DFT-r2SCAN gives Cr at the coincidence boundary between Cu (111) and Ru (0001) (one solute atom per 0.72 nm², matched at 13:12 surface cells, rotated by 16.1°, Ru strained by -2.7% and -2.7%) (remark: not checked against measurements; an idealized interface, with no sites tried inside the Ru; the conductor would break within itself first) a free-surface segregation energy from a substitutional site in bulk Cu (negative if bound) (solute on the Ru fracture surface) of 0.02 eV.
DFT-HSE06 predicts that near-interface Ge dangling bond (back bonds: 2 Ge, 1 O) in HfO2 on Ge(001) (0.4 Å into the Ge from interface 2, the lower (001) face of Ge against HfO2, total charge -1, reaction: Ge-H + H in a bond of the channel → bare Ge + H2) (remark: one path at one site in one model; the bonds that change differ from those named; may include a change elsewhere in the stack; not checked against measurements) has an energy of the transition state relative to the neutral dangling bond alone, H2 in the gas and an electron at the conduction edge of Ge of 1.20 eV.
rev-vdW-DF2 on r2SCAN+rVV10 geometries predicts that an isolated F atom on unsupported graphene with a DV defect (where it lands) (remark: the spin state depends on the k-mesh) has a net spin moment of 0.00 μB.
DFT-r2SCAN gives BAs (F-43m) with O on 1.56% of the As sites (5.7×10²⁰ cm⁻³) (periodic array of neutral dopants, at the undoped r2SCAN lattice, site symmetry mm2, no spin-orbit coupling) (remark: not checked against measurements; another form is close in energy, and other methods may prefer it) a band velocity relative to the undoped band's (corrected for the array's band folding, conduction band, at the level that one electron per dopant would reach) of 0.91, a spectral weight kept by the unfolded band (conduction band, at the level that one electron per dopant would reach) of 74 %, a share of the band on O (conduction band, at the level that one electron per dopant would reach) of 0.6 % and a share of the band on the replaced atom before doping (conduction band, at the level that one electron per dopant would reach) of 0.9 %.
r2SCAN on PBEsol geometries gives Re on Ta's site at the 1/2⟨111⟩ screw dislocation in Ta (Im-3m) (Burgers vector 1/2⟨111⟩, line along ⟨111⟩, one defect per 8.5 Å of line) (remark: this method missed its lab check; only the best place tried, as it's hardly bound or is repelled) a binding energy to the dislocation (positive if they attract) of -0.03 eV.
DD-RSH-CAM predicts that a Ti atom occupying a Ga lattice site (Ti_Ga) in ordered Ga0.75Al0.25P (No. 215) (an ordered alloy) (remark: this method missed its lab check) has a highest stable charge of 1 e and a lowest stable charge of -1 e.
PBE0-D3(BJ)/SMD//B3LYP-D4 with 12 explicit outer waters gives aqueous [As(C2O4)(OH)4]⁻ + C2H2O4 ⇌ [As(C2O4)2(OH)2]⁻ + 2 H2O (ligand, in any protonation state: oxalate) (remark: not checked against measurements, and ωB97M-V/SMD's mean absolute error on binding constants is 2.5 log units) a log10 of the equilibrium constant at 25 °C of -0.5.
DFT-r2SCAN predicts that polar orthorhombic HfO2 whose cation sites are 6.25% Al and 6.25% Gd, with 3.12% of the O sites vacant to compensate (stress-free, one quasi-random Hf28Al2Gd2O62 cell) (remark: not checked against measurements; the polar phase is strongly distorted) has a lattice constant a of 5.222 Å, a lattice constant b of 5.067 Å and a lattice constant c of 5.070 Å.
LC-ωPBE-D3(BJ)/SMD//B3LYP-D4 predicts that the reaction of HF2⁻(aq) with the low-k SiOCH model cluster Si(CH3)(OH)2-OSiH3 that cleaves the Si–O bond (6 further explicit waters, etchant at 1 mol/L, associative path) (remark: this method missed its lab check; the change with temperature is unreliable) has a log10 of the Eyring rate per bond in s⁻¹ (80 °C, 1 mol/L of etchant) of 1.8.
r2SCAN+rVV10 gives the reaction Ta-N + NH3 → Ta-NH2 + H-N of one molecule with one Ta-N bond in amorphous Ta3N5 network (at one 2.2 Å bond picked for a low transition state and for a low product, with the attacked Ta bonded to 6 N, and the leaving N to 3 Ta at angles of 94° and 172° to the bond, in the product) (remark: a learned potential made the glass; other bonds change too; the attacked bond doesn't fully break) a Bader charge of the attacked Ta of 2.63 e, a Bader charge of the leaving N of -1.47 e, a Bader charge of the molecule's N of -1.35 e and a Bader charge of the transferred H of 0.38 e.
HSE06 ΔSCF on r2SCAN geometries predicts that Li in an interstitial position paired with a Sr atom occupying a Hf lattice site (Li_i–Sr_Hf) in monoclinic HfO2 (charge -1, atom: Li with 5 O at 1.84 to 2.12 Å and 2 Hf at 2.43 to 2.56 Å, part of the defect) (remark: such values missed their lab check, which had only other elements) has a core-level Li 1s binding-energy shift (relative to Li on Hf's site at charge -3) of 0.48 eV.
HSE06 on r2SCAN geometries gives an O atom (bonded to 1 Ga and 2 Zn; 2.79 Å from the defect) at an O vacancy holding one H (charge +1; as H on metal; the missing O was bonded to 1 Ga and 2 Zn; nearest metals Ga at 1.8 Å, Zn at 1.9 Å, Zn at 2.6 Å, Zn at 3.4 Å and Ga at 3.4 Å) in amorphous GaZnO_x (Ga/Zn = 1/2) (remark: such values missed their lab check; a learned potential made the glass; the sign means little, as η is near 1) a quadrupole coupling C_Q of ¹⁷O of 2.68 MHz.
r2SCAN+rVV10 predicts that the band of the symmetric Sn-F stretch of F bonded to two Sn (6 modes per cell) on fluorinated rutile SnO2(110), with 4.7 terminal F and 4.7 bridging F per nm² (1.3 nm² cell) (remark: not checked against measurements) has an infrared intensity (per cell, field normal to the surface) of 66 km/mol.
harmonic transition-state theory on r2SCAN+rVV10//rev-vdW-DF2 gives the reaction Co(iPr-amd)2* → Co(CH3CH(CH3)NC(CH3)NC(CH3)CH3)(iPr-amd)* + H* on Co/Si-terminated CoSi(100) precovered with 2.6 CH3 per nm² (1.56 nm² cell, iPr-amd: N,N'-diisopropylacetamidinate) (remark: the same calculation in rev-vdW-DF2 missed its lab check on clean surfaces' barriers; the barrier may be far too high, as the path may not begin at the reactant's lowest pose; the energy of spin polarization is rev-vdW-DF2's; the slab's lower magnetic state isn't used; may be too fast, as any rise to the separated fragments isn't counted; may be bound too weakly, as this method favours another spin) a log10 of the reaction probability per collision from the gas (300 °C, if the layer doesn't block it) of 0.0.
TASK on r2SCAN geometries predicts that GaSb (F-43m) with Sn on 3.12% of the Sb sites (5.5×10²⁰ cm⁻³) (periodic array of neutral dopants, at the undoped r2SCAN+rVV10 lattice, no spin-orbit coupling) (remark: not checked against measurements) has an energy of the conduction valley at L relative to the band edge (undoped host) of 0.225 eV, a change on doping in the energy of the conduction valley at L relative to the band edge of -0.021 eV, an energy of the conduction valley at 0.81 of the way from Γ to X relative to the band edge (undoped host) of 0.684 eV and a change on doping in the energy of the conduction valley at 0.81 of the way from Γ to X relative to the band edge of -0.034 eV.
r2SCAN-D4/SMD//B3LYP-D4 gives the aqueous-phase reaction of HF plus H3O⁺ with the scandium silicate model cluster Sc(OH)2(H2O)–OSi(OH)3 that breaks the Sc–O bond (3 further explicit waters, etchant at 1 mol/L, its parts already together, a path on which the metal first binds the new group) (remark: this method missed its lab check; the metal has fewer neighbors than in many solids, so may react far more easily than its film; the metal may hold too few waters; ωB97M-V's barriers on metals are below measured ones; forms with a further bridge, which can be much lower, were left out) a Gibbs energy barrier at 25 °C (largest rise from the reactants or any minimum reached first) of 49.1 kJ/mol and a log10 of the Eyring rate per bond in s⁻¹ (25 °C, 1 mol/L of preassociated etchant) of 4.2.
RPBE//rev-vdW-DF2 gives the reaction Ni(iPr-amd)* → Ni(CH3CH(CH3)NC(CH3)NC(CH3)CH3)* + H* on Al-terminated NiAl(100) (iPr-amd: N,N'-diisopropylacetamidinate) (remark: the barrier may be too low, as DFT didn't follow the whole path) an activation barrier from the adsorbed reactant of 0.70 eV.
RPBE ΔSCF on r2SCAN+rVV10 geometries gives a surface Ni atom (bonded to H and 9 Ni, and to S of the adsorbate; 0.1 Å above the adsorbate-free surface's top heavy atom) beside reacted EtSH (split into C2H5S (on Ni) and H (on Ni)) on pristine nickel (111) substrate (coverage 1.20 per nm²) (remark: its lab check passed, but had no case like this; other products may be lower; about the mean of a spin-split line) a core-level Ni 2p3/2 binding-energy shift (relative to the substrate's own line) of 0.26 eV.
rev-vdW-DF2//r2SCAN+rVV10 gives the etch step (*N)2(*NH)SiCl + HCl(g) → (*N)(*NH)SiCl2 + *NH (HCl breaking the Si-N back bond (to *N)) on (0001)-oriented β-Si3N4 covered by NH2 and NH species at respective areal densities of 6.0 and 6.0 per nm² (1.50 nm² cell) (remark: r2SCAN+rVV10 missed its lab check on barriers; a higher saddle may lie on the way; a proton is already shared or passed in the adsorbed state; the saddle covers only part of the step) an activation barrier (from the adsorbed state) of 2.93 eV.
PBEsol on HSE06 geometries predicts that Pt on Ga's site in zinc-blende GaAs (F-43m) (charge -2, spin 1/2, about Cs symmetry, nucleus: As with 3 Ga at 2.40 to 2.43 Å and 1 Pt at 2.41 Å, 2.41 Å from the atom with the most spin, mean of 2 alike) (remark: the isotropic part lacks core polarization; in a test radical the isotropic part was over 25% off the all-electron value) has an isotropic ⁷⁵As hyperfine coupling a of 34.9 MHz and an axial ⁷⁵As hyperfine coupling b (A∥ = a + 2b) of 13.3 MHz.
DFT-r2SCAN gives an In atom (bonded to 5 O; 3.82 Å from the defect) at interstitial H (charge -1; as H on metal; nearest metals Zn at 1.6 Å, In at 2.3 Å, In at 2.6 Å, Zn at 3.7 Å and Ga at 3.7 Å) in amorphous mixed oxide of indium, gallium and zinc in the atomic proportions 3:1:1 (remark: not checked against measurements; a learned potential made the glass; usually not the lowest form at this charge; includes a lasting rearrangement of the glass; without the cell's charged background, about 0.2 eV higher per unit of positive charge; with the core hole its sign may differ) an initial-state In 1s binding-energy shift (relative to its element's mean in the defect-free film) of -0.10 eV and an initial-state In 1s binding-energy shift (relative to the same atom without the defect) of -0.02 eV.
PBEsol (partly with r2SCAN force constants) + T-matrix and Boltzmann transport gives a Br atom occupying a C lattice site (Br_C) in zinc-blende SiC (charge +1, no free-carrier scattering, 1e20 defects/cm³) (remark: the same calculation in r2SCAN missed its lab check on dopants that give free carriers; may not be converged in the phonon mesh; from a small supercell, whose images affect the defect strongly) a lattice thermal conductivity at 300 K (with only the defect's mass change) of 211 W/(m K).
HSE06+D3(BJ)//r2SCAN+rVV10 gives a single Hf adatom on bare GaN(10-10) (remark: the same calculation in r2SCAN+rVV10 missed its lab check on metal adatoms; the adatom is metastable, as it's lower once it enters or rearranges the surface) an adsorption energy from the free atom (negative if bound) of -5.565 eV.
r2SCAN+rVV10 predicts that one Ne atom in amorphous Y2Si2O7 network (at one cell's bottleneck, in a ring of 2 Y, 2 Si and 4 O atoms, centred 1.51 Å from the nearest atom of the undisturbed glass, closest contact Ne to O 2.22 Å, at the transition state) (remark: a learned potential made the glass; bonds of the glass change) has a Bader charge of Ne of -0.06 e, a largest displacement of an atom of the glass of 0.73 Å and a strain energy of the glass of 0.90 eV.
r2SCAN+rVV10 gives the 8-formula-unit perovskite CaTiO3 cell containing 1 In in place of Ti and 1 H on interstitial sites (lowest arrangement found, stress-free, space group P1) (remark: not checked against measurements) a largest displacement of O from its ideal site of 0.69 Å, a mean bond length of H of 0.986 Å, a shortest bond of H of 0.986 Å and an effective coordination number of H of 1.
r2SCAN+rVV10 predicts that tetragonal SrTiO3(001) in a reconstructed, hydroxylated SrO-terminated form with OH shared between two Sr and lattice OH, after Br substitution of 3.3 OH nm⁻² (1.21 nm² cell) has a highest occupied level of the slab's upper half (relative to vacuum) of -7.75 eV and a lowest unoccupied level of the slab's upper half (relative to vacuum) of -5.19 eV.
LAK on r2SCAN geometries gives an In atom (neighbours O at 2.07, 2.08, 2.15 and 2.18 Å; nearest metal In at 3.16 Å; 1.89 Å from the defect) with the most spin in its sphere at an O vacancy with one H 4.0 Å away (charge 0; as H on metal; the missing O was bonded to 3 In and 1 Ga; the metals nearest to the vacant site are In at 1.8 Å, In at 1.9 Å, In at 2.5 Å, In at 3.3 Å and In at 3.4 Å) in amorphous In-Ga-Zn oxide (In:Ga:Zn = 4:1:1) (remark: a learned potential made the glass; it may ionize in a larger cell; this form is never the stable one in HSE06) a net s spin on the atom (in its PAW sphere) of 0.060 electrons, a net p spin on the atom (in its PAW sphere) of 0.054 electrons and a net d spin on the atom (in its PAW sphere) of 0.009 electrons.
ωB97M-V/C-PCM//B3LYP-D4 predicts that Si(CH2CH2CF3)(CH3)2-OSiH3 (a model compound for silanized oxides or low-k films) undergoing Si–O cleavage by HF2⁻ in aqueous medium (3 further explicit waters, etchant at 1 mol/L, associative path) (remark: this method missed its lab check; the change with temperature is unreliable) has a log10 of the Eyring rate per bond in s⁻¹ (80 °C, 1 mol/L of etchant) of -2.1.
DFT-HSE06 predicts that a substitutional B impurity paired with a substitutional Al impurity (B_C–Al_C) in C (No. 227) (charge -1, spin 1/2, about C3v symmetry, nucleus: C with 4 C at 1.52 to 1.55 Å, 2.28 Å from the atom with the most spin, mean of 3 alike) has an isotropic ¹³C hyperfine coupling a of 39.2 MHz, an axial ¹³C hyperfine coupling b (A∥ = a + 2b) of 4.69 MHz, a net spin on the atom (in its Voronoi cell) of 0.040 electrons, a net s spin on the atom (in its PAW sphere) of 0.006 electrons and a net p spin on the atom (in its PAW sphere) of 0.021 electrons.
PBEsol on HSE06 geometries gives a Si dangling bond (backed by three O) with added Cl (charge 0; 5.7 Å into the amorphous SiO2 from the interface; nearest its centre are Cl at 1.0 Å, Si at 1.0 Å and O at 2.1 Å) in a stack of SiO2/Si(001) structure after nitridation (remark: atoms' shifts narrowly missed their lab check; one small model of the interface) an initial-state O 1s binding-energy shift caused by the defect (one atom 3.3 Å from the defect's centre) of 0.04 eV, an initial-state O 1s binding-energy shift caused by the defect (mean over 2 atoms 3.5 Å from the defect's centre, the lower in value of 2 sorts there) of -0.04 eV, an initial-state O 1s binding-energy shift caused by the defect (one atom 3.5 Å from the defect's centre, the higher in value of 2 sorts there) of 0.04 eV, an initial-state O 1s binding-energy shift caused by the defect (one atom 3.6 Å from the defect's centre) of -0.17 eV, an initial-state O 1s binding-energy shift caused by the defect (one atom 3.7 Å from the defect's centre) of 0.00 eV and an initial-state Si 2p binding-energy shift caused by the defect (one atom 3.7 Å from the defect's centre) of 0.08 eV.
harmonic transition-state theory on r2SCAN+rVV10//rev-vdW-DF2 predicts that the reaction Al(CH3CH(CH2)CH3)3Cl* → Al(CH3CH(CH2)CH3)3* + Cl* on Al/Cu-terminated θ-CuAl2(101) (remark: the same calculation in rev-vdW-DF2 missed its lab check on barriers) has a log10 of the forward rate constant in s⁻¹ (200 °C) of 4.8, a log10 of the forward rate constant in s⁻¹ (300 °C) of 6.2, a log10 of the forward rate constant in s⁻¹ (400 °C) of 7.2 and a log10 of the backward rate constant in s⁻¹ (300 °C, per site at unit coverages) of 3.4.
DFT-HSE06 gives a Cr atom occupying an Al lattice site (Cr_Al) in ordered AlSb0.125As0.875 (No. 216) (an ordered alloy, on the 16e site with 3 As + 1 Sb neighbours at a mean 2.49 Å) a distance from the Cr atom to its nearest neighbour, As (charge +1) of 2.45 Å, a displacement of the Cr atom from the lattice site (charge +1) of 0.12 Å, a distance from the Cr atom to its nearest neighbour, As (charge 0) of 2.47 Å, a displacement of the Cr atom from the lattice site (charge 0) of 0.19 Å, a distance from the Cr atom to its nearest neighbour, As (charge -1) of 2.49 Å and a displacement of the Cr atom from the lattice site (charge -1) of 0.19 Å.